compound, case, functional, remark, ²H C_Q [MHz], asymmetry parameter of the nuclear quadrupole interaction
a-InGaZnO (In:Ga:Zn = 1:1:2), "H atom (of a hydroxyl; nearest O at 0.987 and 1.99 Å; its O has Zn at 2.01 Å (which has 4 O), Zn at 2.02 Å (4 O), Zn at 2.03 Å (3 O)) at interstitial H (charge -1; as a hydroxyl; nearest metals Zn at 2.4 Å, Zn at 2.4 Å, Zn at 2.5 Å, Zn at 2.8 Å and In at 2.9 Å)", r²SCAN, "such values missed their lab check, which had only other elements; a learned potential made the glass; it may ionize in a larger cell; metals trap two of the electrons, and in HSE06 such forms are almost never as stable as charge +1; includes a lasting rearrangement of the glass", 0.233, 0.03
a-InGaZnO (In:Ga:Zn = 3:1:1), "H atom (of a hydroxyl; nearest O at 0.981 and 1.93 Å; its O has Ga at 1.96 Å (which has 6 O), In at 2.14 Å (5 O)) at an O vacancy holding two H (charge +2; as one H on metal and a hydroxyl; the missing O was bonded to 2 In and 1 Ga; nearest metals Ga at 1.7 Å, In at 2.3 Å, In at 2.9 Å, In at 3.3 Å and Zn at 3.4 Å)", LAK on r²SCAN geometries, "such values missed their lab check, which had only other elements; a learned potential made the glass; includes a lasting rearrangement of the glass", 0.242, 0.12
a-InGaZnO (In:Ga:Zn = 4:1:1), "H atom (neighbours In at 1.92 Å (which has 4 O), In at 2.03 Å (5 O); nearest O at 2.73 and 2.90 Å) at an O vacancy holding one H (charge +1; as H on metal; the missing O was bonded to 3 In and 1 Zn; nearest metals In at 2.2 Å, In at 2.3 Å, Zn at 2.5 Å, In at 2.6 Å and Ga at 3.3 Å)", r²SCAN, "such values missed their lab check, which had only other elements; a learned potential made the glass", 0.029, 0.84
a-InGaZnO (In:Ga:Zn = 1:4:1), "H atom (neighbours Ga at 1.56 Å (which has 4 O); nearest O at 2.58 and 2.62 Å) at interstitial H (charge -1; as H on metal; nearest metals Ga at 1.6 Å, Zn at 2.7 Å, Ga at 3.1 Å, Ga at 3.2 Å and Zn at 3.3 Å)", r²SCAN, "such values missed their lab check, which had only other elements; a learned potential made the glass; usually not the lowest form at this charge", 0.074, 0.03